Calculated properties

transition-state theory on rev-vdW-DF2//r²SCAN+rVV10 gives the reaction AlHMe2 → AlC2H6* + H* (AlHMe2 = hydridodimethylaluminium) at a full inhibitor layer of (dimethylamino)trimethylsilane (bound by SiMe3(NMe2) + H* → SiC3H9* + C2H7N; 2.8 per nm²) on non-crystalline SiO2 with 4.1 surface OH groups per square nanometer (1.45 nm² cell, gas at 10 Pa) (remark: not checked against measurements; one patch of a glass that a learned potential made; the slab has a lower form; with estimated vibrations) a Arrhenius activation energy of the reaction from the adsorbed state (250 °C) of 0.79 eV, a log10 of the rate constant of the reaction from the adsorbed state in s⁻¹ (250 °C) of 5.3, a log10 of the reverse rate constant in s⁻¹ (250 °C) of -8.4 and a log10 of the reaction probability per collision (250 °C) of -9.6.